Calculations on wurtzite GaN with 4.17% In on the cation sublattice (stress-free, Ga₄₆In₂N₄₈ SQS supercell, one configuration, monodomain) with r2SCAN+rVV10 (remark: this method missed its lab check) yield a d33 piezoelectric coefficient of 2.8 pm/V, a d31 piezoelectric coefficient of -1.5 pm/V, a d15 piezoelectric coefficient of -3.4 pm/V and a d33,f piezo coefficient of a clamped thin film (c-axis direction) of 2.07 pm/V.
Calculations on polar o-Hf₀.₅Zr₀.₅O₂ co-doped on the cation sublattice with La (6.25%) and Ta (6.25%) (at zero stress, single quasirandom Hf₁₄Zr₁₄La₂Ta₂O₆₄ supercell without domain walls, tensor axes: 1 long axis, 3 along P (P = 0 in fluorite)) with DFT (r2SCAN) (remark: not checked against measurements) yield a d33 piezoelectric coefficient of -2.3 pm/V, a d31 piezoelectric coefficient of -5.5 pm/V, a d32 piezoelectric coefficient of -1.7 pm/V, a d15 piezoelectric coefficient of -4.3 pm/V, a d24 piezoelectric coefficient of 8.2 pm/V and a d33,f piezo coefficient of a clamped thin film (c-axis direction) of -4.34 pm/V.